Simulation summary

intergranular diffusion of Sn along the Σ5 (210)[001] symmetrical tilt boundary in fcc Ir was studied in DFT (r2SCAN) (remark: this method missed its lab check), where its ΔE for moving the solute from its most stable bulk Ir site to the segregation site (negative = downhill) equals -1.00 eV.